Calculated properties

Q: What does PET-OMat-S (machine-learned potential) give for Ge2 Ni2 Pd4 Si1(0 1 0) (Amm2) (film thickness 5.4 Å)?
A: The surface energy σ is 1.42 J m⁻².

Task: estimate the GGA-PBEsol result for Mo4 Pt1 Ta5(1 0 1) (P4/mmm) (film thickness 9.5 Å).
Answer: surface energy σ 3.29 J m⁻²

Task: estimate the HSE result for the (010) surface of MgZn2O3 (Cc) (14.5 Å film).
Answer: surface energy σ 1.21 J m⁻²

Task: estimate the r²SCAN result for Ag5 Mg4 Zr1(1 1 0) (P4/mmm) (film thickness 4.5 Å).
Answer: surface energy σ 1.04 J m⁻²

Task: estimate the HSE result for Mg1 Pb1 S2(1 0 0) (C2/m) (film thickness 22.5 Å).
Answer: surface energy σ 0.13 J m⁻²

Q: What does r²SCAN+D3(BJ) give for P1 Sr2(0 0 1) (Fd-3m) (film thickness 6.2 Å)?
A: The surface energy σ is 0.51 J m⁻².

Task: estimate the GGA-PBEsol result for Ca1 Cu2 Si1(10-10) (P6₃/mmc) (film thickness 3.5 Å).
Answer: surface energy σ 1.51 J m⁻²

Task: estimate the optB88-vdW result for the (10-10) surface of Pt2Ag (P-3m1) (11.9 Å film) (remark: doubtful: it includes the strain energy of another functional's geometry).
Answer: surface energy σ 1.69 J m⁻²

Q: What does GGA-PBEsol give for Co1 Cu1 In3(11-20) (P3m1) (film thickness 4.4 Å)?
A: The surface energy σ is 1.02 J m⁻².

Task: estimate the r²SCAN result for Al4 Co1 Cu1 Ru2(1 1 0) (P4mm) (film thickness 10.5 Å) (remark: doubtful: it includes the strain energy of another functional's geometry).
Answer: surface energy σ 2.03 J m⁻²

Q: What does optB88-vdW give for Cl1 Cs3 F2(11-20) (P-3m1) (film thickness 11.0 Å) (remark: doubtful: it includes the strain energy of another functional's geometry)?
A: The surface energy σ is 0.34 J m⁻².

Q: What does HSEsol+SOC give for Hf1 Mo1 Zn1 Zr1(1 1 0) (F-43m) (film thickness 9.3 Å) (remark: doubtful: it includes the strain energy of another functional's geometry)?
A: The surface energy σ is 2.13 J m⁻².

Task: estimate the r²SCAN result for the (100) surface of Fe4Co3Pd (I4/mmm) (5.8 Å film).
Answer: surface energy σ 2.24 J m⁻²

Q: What does DFT-LDA give for the (100) surface of HfGe2BiO8 (I-4m2) (6.8 Å film) (remark: doubtful: it includes the strain energy of another functional's geometry)?
A: The surface energy σ is 0.92 J m⁻².

Task: estimate the HSE result for the (10-10) surface of GdPdSb (P63mc) (3.9 Å film) (remark: doubtful: it includes the strain energy of another functional's geometry).
Answer: surface energy σ 1.28 J m⁻²

Q: What does r²SCAN+rVV10 give for orthorhombic nickel diselenide(1 0 0) (film thickness 12.1 Å)?
A: The surface energy σ is 0.95 J m⁻².